{"formula": "α-cristobalite SiO2(101) surface with 4.9 single silanols/nm²", "case": "etch step (*O)3ZrF + HCl(g) → (*O)2ZrClF···*OH (HCl adding across the Zr-O back bond; Zr in place of the reacting Si atom), 1.63 nm² slab model", "xc": "HSE06-D3(BJ)//r2SCAN+rVV10", "remark": "r2SCAN+rVV10 missed its lab check on barriers; a lower adsorbed state, with the proton already passed, may exist", "reaction barrier measured from the adsorbed initial state [eV]": 0.27}
{"formula": "Si(110) surface with each topmost Si atom capped by one hydrogen atom", "case": "reaction PH2(tBu) → PH(tBu)* + H* (opening one of the surface's Si-Si bonds; PH2(tBu) = (tert-butyl)phosphine), slab cell with a surface area of 1.25 nm²", "xc": "optB88-vdW//r2SCAN+rVV10", "remark": "r2SCAN+rVV10 missed its lab check on barriers", "energy barrier with respect to the adsorbed state [eV]": 1.58, "E_TS relative to the separated reactants [eV]": 1.16}
{"formula": "amorphous HfO2 surface bearing 6.7 OH groups per nm²", "case": "reaction C4H9S* → C4H8 + S* + H* at a full inhibitor layer of butanethiol (bound by BuSH + OH* → C4H9S* + H2O; 3.3 per nm²), slab cell with a surface area of 1.19 nm²", "xc": "ωB97M-V//r2SCAN+rVV10", "remark": "r2SCAN+rVV10 missed its lab check on layers' densities and losses; one patch of a glass that a learned potential made", "activation energy barrier [eV]": 2.48, "reaction energy before product desorption [eV]": 1.06, "reaction energy to the separated products [eV]": 1.86, "energy required to desorb the gaseous product [eV]": 0.80}
{"formula": "bare Mo(110)", "case": "reaction Hf(NEtMe)4 → C12H31HfN4* + H* (by C-H scission; Hf(NEtMe)4 = tetrakis(ethylmethylamido)hafnium), 1.12 nm² cell", "xc": "RPBE//r2SCAN+rVV10", "remark": "r2SCAN+rVV10 missed its lab check on barriers; crowded by its periodic images", "energy barrier with respect to the adsorbed state [eV]": 0.55, "E_TS relative to the separated reactants [eV]": 0.92}
{"formula": "clean W(110) surface", "case": "reaction AlMe2(OiPr) → AlMe(OiPr)* + Me* (AlMe2(OiPr) = isopropoxodimethylaluminium), slab cell with a surface area of 1.13 nm²", "xc": "RPBE//r2SCAN+rVV10", "remark": "r2SCAN+rVV10 missed its lab check on barriers; an unconfirmed saddle", "energy barrier with respect to the adsorbed state [eV]": 0.05, "E_TS relative to the separated reactants [eV]": -1.00}
{"formula": "otherwise clean GaAs(111)A-2×2", "case": "reaction C2H5* → H* + C2H4(g) (β-hydride elimination; the group's β H atom goes to a surface Ga atom that is two bonds from its site) at two bonded surface atoms (Ga-C2H5 and bare As), 1.66 nm² cell", "xc": "HSE06-D3(BJ)//r2SCAN+rVV10", "remark": "not checked against measurements", "reaction barrier [eV]": 1.88, "reverse activation energy from the adsorbed products [eV]": 0.75}
{"formula": "amorphous Ta2O5 surface bearing 4.7 OH groups per nm²", "case": "reaction C4H12NSi* + H2O → C4H13NOSi + H* at a full inhibitor layer of bis(dimethylamino)dimethylsilane (bound by SiMe2(NMe2)2 + H* → SiC4H12N* + C2H7N; 3.1 per nm²), slab cell with a surface area of 1.27 nm²", "xc": "rev-vdW-DF2//r2SCAN+rVV10", "remark": "r2SCAN+rVV10 missed its lab check on layers' densities and losses; a higher saddle may lie on the way; one patch of a glass that a learned potential made; the slab has a lower form", "energy barrier with respect to the adsorbed state [eV]": 1.52, "E_TS relative to the separated reactants [eV]": 0.94}
{"formula": "clean TiN(100) surface", "case": "reaction IMe → C5H7N2* + H* (by C-H scission, with the H going to the surface's N; IMe = 1,3-dimethylimidazol-2-ylidene), slab cell with a surface area of 1.16 nm²", "xc": "optB88-vdW//r2SCAN+rVV10", "remark": "r2SCAN+rVV10 missed its lab check on barriers", "energy barrier with respect to the adsorbed state [eV]": 1.07, "E_TS relative to the separated reactants [eV]": -0.46}
{"formula": "Ir(111) bearing 3.9 terrace F per nm²", "case": "etch step *IrF + *F → IrF2(g) (the Ir is an adatom, and takes F from the terrace), A = 1.02 nm² per surface cell", "xc": "r2SCAN+rVV10", "remark": "not checked against measurements; a higher saddle may lie on the way; a structure isn't fully relaxed", "activation energy E_a [eV]": 0.64}
{"formula": "bare (001) face of TiSi2 in the C54 structure (Strukturbericht notation)", "case": "reaction EtOH → OEt* + H* (by O-H scission; EtOH = ethanol), slab cell with a surface area of 1.57 nm²", "xc": "RPBE//r2SCAN+rVV10", "remark": "r2SCAN+rVV10 missed its lab check on barriers; the slab has a lower form", "energy barrier with respect to the adsorbed state [eV]": 0.55, "E_TS relative to the separated reactants [eV]": 0.05}
{"formula": "fluorinated (110) surface of rutile TiO2 carrying 5.2 F/nm² in terminal positions and 5.2 F/nm² in bridging positions", "case": "etch step *TiF2 + HF(g) → *TiF2-F + H (on 1 O) (HF splitting its H-F bond), initial bonds (Å) of one Ti at the site: O 1.86, O 1.90, O 1.90, O 2.02, F 1.97, F 1.97, cell area (nm²): 1.15", "xc": "ωB97M-V//r2SCAN+rVV10", "remark": "not checked against measurements; sensitive to the slab's thickness; the surface is metastable, as it has a lower form", "reaction barrier with respect to the adsorbed reactant [eV]": 1.27, "transition state energy with respect to the separated reactants [eV]": 1.02, "E_b,rev [eV]": 0.47, "overall activation energy, taken as the largest climb from any state to a later one [eV]": 1.27}
{"formula": "β-Si3N4(0001) with 6.0 OH and 6.0 NH per nm²", "case": "reaction N-H* + Ru(dmpd)2 → N-Ru(dmpd)* + Hdmpd (Ru(dmpd)2 = bis(2,4-dimethylpentadienyl)ruthenium), 1.50 nm² cell", "xc": "ωB97M-V//r2SCAN+rVV10", "remark": "r2SCAN+rVV10 missed its lab check on barriers; a higher saddle may lie on the way; the slab has a lower form", "energy barrier with respect to the adsorbed state [eV]": 2.39, "E_TS relative to the separated reactants [eV]": 1.40}
{"formula": "otherwise hydrogen-terminated 4H-SiC(0001) surface", "case": "reaction SiH3* + H* → SiH2* + H2(g) (elimination from an adsorbed fragment; the group's H leaves with the other site's H, and its Si atom bonds to that site) at two neighbouring top atoms (Si-SiH3 and Si-H), lateral cell size 0.98 nm²", "xc": "RPBE//r2SCAN+rVV10", "remark": "not checked against measurements", "energy barrier [eV]": 2.93, "reverse activation energy relative to the adsorbed products [eV]": 1.77}
{"formula": "AlN(0001) with its topmost Al atoms 75% NH2-capped and 25% NH3-capped, following MoO2Cl2 chemisorption via N-H* + MoO2Cl2 → N-MoO2Cl* + HCl", "case": "reaction MoO2Cl* + H2 → MoHO2* + HCl, slab cell with a surface area of 1.00 nm²", "xc": "HSE06-D3(BJ)//r2SCAN+rVV10", "remark": "not checked against measurements; the polar slab has an unscreened field; the precursor's own reaction is doubtful; the reference surface relaxed to a lower form", "energy barrier with respect to the adsorbed state [eV]": 1.48, "E_TS relative to the separated reactants [eV]": 1.37, "reaction energy between isolated reactants and isolated products [eV]": 1.70, "reaction energy from the separated reactants to the separated products, with the surface annealed [eV]": 1.43}
{"formula": "hydroxylated m-ZrO2(-111) slab carrying 4.5 bridging OH per nm²", "case": "reaction O-H* + Ru(chd)(CO)3 → O-Ru(CO)3(chd·H)* (Ru(chd)(CO)3 = tricarbonyl(1,3-cyclohexadiene)ruthenium), slab cell with a surface area of 1.33 nm²", "xc": "r2SCAN+rVV10", "remark": "this method missed its lab check on barriers; a lower path may exist", "energy barrier with respect to the adsorbed state [eV]": 2.14, "E_TS relative to the separated reactants [eV]": 1.25}
{"formula": "2×1-reconstructed Si(001) with a single atomic layer of Ge at the surface, otherwise H-saturated", "case": "reaction SiHCl* → Si* + HCl(g) (elimination from an adsorbed fragment; the group's Cl leaves with one of its own H atoms) bridging the two atoms of one dimer (Ge and Ge), lateral cell area of 2.36 nm²", "xc": "rev-vdW-DF2//r2SCAN+rVV10", "remark": "not checked against measurements", "reaction barrier [eV]": 2.38, "reverse activation energy from the adsorbed products [eV]": 0.41}
{"formula": "bare Cu(111)", "case": "reaction RuO4 → RuO4* (between the inhibitors) at a full inhibitor layer of aniline (bound by aniline → C6H6N* + ½ H2; 5.4 per nm²), less one molecule per cell,, 1.48 nm² cell", "xc": "rev-vdW-DF2//r2SCAN+rVV10", "remark": "not checked against measurements; the adsorbed precursor is ionized, so this holds only at about one per cell; the top may be a constrained point on the way into the layer", "energy barrier with respect to the adsorbed state [eV]": 1.09}
{"formula": "Re(0001) with 3.8 F per nm² on its terrace", "case": "etch step *ReF3 + *F → ReF4(g) (the Re is an adatom, and takes F from the terrace), 1.05 nm² cell", "xc": "rev-vdW-DF2//r2SCAN+rVV10", "remark": "not checked against measurements; a structure isn't fully relaxed; the path was followed in a higher electronic state", "E_a from an intermediate [eV]": 0.65, "reverse activation energy from the adsorbed products [eV]": 0.38}
{"formula": "porous organosilicate glass (SiCOH) with two methyl groups to three Si (modelled as Si27C18O45H54)", "case": "reaction Si-CH3 + H2O → Si-OH + CH4 of one molecule with one Si-CH3 bond, at one 1.84 Å bond picked for a low transition state, with the attacked Si bonded to 3 O and 1 C, and the leaving C to 3 H and 1 Si at angles of 110°, 111° and 111° to the bond", "xc": "rev-vdW-DF2 on r2SCAN+rVV10 geometries", "remark": "barely checked against measurements; the glass is a bond-switching model; probably about 0.2 eV too low, to judge by coupled cluster on molecules", "reaction barrier measured from the molecule's most stable state beside the bond [eV]": 1.83}
{"formula": "amorphous SiN:H network in which H makes up 20% of the atoms (Si44N62H26 cell)", "case": "reaction Si-N + H2O → Si-OH + H-N of one molecule with one Si-N bond, at the bond with the lowest-energy activated complex found", "xc": "PBE0-D3(BJ) on r2SCAN+rVV10 geometries", "remark": "barely checked against measurements; the glass is a bond-switching model; probably about 0.2 eV too low, to judge by coupled cluster on molecules", "reaction barrier measured from the molecule's most stable state beside the bond [eV]": 0.65}
{"formula": "amorphous Al2O3 surface bearing 7.2 OH groups per nm²", "case": "reaction O-H* + Hf(MeCp)2Me(OMe) → O-Hf(MeCp)2Me* + MeOH (Hf(MeCp)2Me(OMe) = methoxo(methyl)bis(methylcyclopentadienyl)hafnium), slab cell with a surface area of 2.22 nm²", "xc": "HSE06-D3(BJ)//r2SCAN+rVV10", "remark": "r2SCAN+rVV10 missed its lab check on barriers; a lower path may exist; includes a rearrangement of the surface; one patch of a glass that a learned potential made; the slab has a lower form", "energy barrier with respect to the adsorbed state [eV]": 0.70}
{"formula": "hydrogenated amorphous silicon carbonitride (SiCN:H) with 21% H (modelled as Si46N32C26H28)", "case": "reaction Si-N + NH3 → Si-NH2 + H-N of one molecule with one Si-N bond, at one 1.73 Å bond picked as typical, with the attacked Si bonded to 1 H, 2 N and 1 C, and the leaving N to 3 Si at angles of 123° and 126° to the bond", "xc": "r2SCAN on r2SCAN+rVV10 geometries", "remark": "barely checked against measurements; the glass is a bond-switching model; other bonds change too; this glass's gap and easiest reactions may be those of defects; probably about 0.2 eV too low, to judge by coupled cluster on molecules; includes the molecule's move from another atom, where it may react more easily; the attacked bond doesn't fully break", "reaction barrier measured from the molecule's most stable state beside the bond [eV]": 1.01}
{"formula": "bare Pt(111)", "case": "reaction Hf(MeCp)2Me2 → Hf(MeCp)Me2* + MeCp* (Hf(MeCp)2Me2 = dimethylbis(methylcyclopentadienyl)hafnium), 1.07 nm² cell", "xc": "rev-vdW-DF2//r2SCAN+rVV10", "remark": "r2SCAN+rVV10 missed its lab check on barriers; a higher saddle may lie on the way; a lower, reacted state exists; crowded by its periodic images; its electronic state is in doubt; the saddle may be that of another motion", "energy barrier with respect to the adsorbed state [eV]": 0.11}
{"formula": "H-passivated Ge(111)", "case": "reaction Si3H8(g) + H* → SiH3* + Si2H6(g) (exchange with a surface group; the two bonds swap partners) at a surface Ge atom, lateral cell area of 1.25 nm²", "xc": "ωB97M-V//r2SCAN+rVV10", "remark": "not checked against measurements", "activation energy with respect to the adsorbed reactant [eV]": 2.45, "E_TS relative to separated reactants [eV]": 2.04, "reverse activation energy from the adsorbed products [eV]": 2.74, "max(E_j − E_i) over all states i and later states j of the reaction path, including the desorbed state [eV]": 2.45}
{"formula": "native copper oxide modeled as Cu2O(100) with 5.6 bridging OH nm⁻²", "case": "reaction O-H* + Hf(MeCp)2Me(OMe) → O-Hf(MeCp)2Me* + MeOH (Hf(MeCp)2Me(OMe) = methoxo(methyl)bis(methylcyclopentadienyl)hafnium), slab cell with a surface area of 1.43 nm²", "xc": "HSE06-D3(BJ)//r2SCAN+rVV10", "remark": "r2SCAN+rVV10 missed its lab check on barriers", "energy barrier with respect to the adsorbed state [eV]": 0.69, "E_TS relative to the separated reactants [eV]": -0.64}
{"formula": "LaF3(0001)", "case": "ligand transfer F* + Al(CH3)3 → CH3* + AlF(CH3)2, which hands CH3 to a top La atom (originally bonded to 9 F), 1.33 nm² cell", "xc": "RPBE//r2SCAN+rVV10", "remark": "r2SCAN+rVV10 missed its lab check on barriers; a higher saddle may lie on the way; a lower path may exist", "reaction barrier with respect to the adsorbed reactant [eV]": 1.50, "transition state energy with respect to the separated reactants [eV]": 1.31, "reverse activation energy from the adsorbed products [eV]": 0.46}
{"formula": "adsorbate-free GaP(110)", "case": "reaction Si (adatom) + Ga (top layer) → Si (top layer) + Ga (adatom) (an adatom's exchange into the top layer), lateral cell area of 1.25 nm²", "xc": "r2SCAN+rVV10", "remark": "not checked against measurements", "reaction barrier [eV]": 0.83, "energy barrier of the reverse step [eV]": 1.63, "overall reaction barrier, maximum energy rise from any state to a subsequent state [eV]": 0.83}
{"formula": "bare Ru(0001)", "case": "reaction C4H11OSi* + H2O → SiMe3(OMe) + OH* at a full inhibitor layer of methoxytrimethylsilane (bound by SiMe3(OMe) → SiC4H11O* + ½ H2; 2.5 per nm²), 1.57 nm² cell", "xc": "RPBE//r2SCAN+rVV10", "remark": "r2SCAN+rVV10 missed its lab check on layers' densities and losses; includes a rearrangement of the surface; some of the layer's molecules broke further as it was packed", "energy barrier with respect to the adsorbed state [eV]": 0.64}